DFT results

Ta2Pb (I4/mmm), -2.4% biaxial strain in the (110) plane
functional: r²SCAN
lowest ω_opt(Γ) (< 0 if imaginary): 117.5 cm^-1

ZrNb3C2N2 (Pmmm)
functional: WC
theoretical bandgap: 0.00 eV

HfTiNbN3 (I4mm), at 3 GPa
functional: SevenNet-0 (machine-learned potential)
volume per atom: 10.9 A^3/atom

ScAl3N4 (Amm2)
functional: r²SCAN
unit cell dimension a: 3.174 Å
lattice constant b: 6.389 Å
lattice constant c: 9.013 Å
density: 3.306 g cm⁻³
nearest-neighbor distance averaged over all atoms: 1.915 Å
minimum distance from Sc to its nearest neighbors: 2.023 Å

Sc2GeTe (P63/mmc), +1.2% uniaxial strain along [11-20]
functional: r²SCAN
volume per atom: 23.5 A^3/atom

Cu3Al3SeS5 (P31m)
functional: optB88-vdW
theoretical bandgap: 0.00 eV

Cs2BaCl4 (I4/mmm)
functional: r²SCAN
volume per atom: 44.5 A^3/atom

LiBC4As4 (P-43m)
functional: B3LYP
volume per atom: 31.9 A^3/atom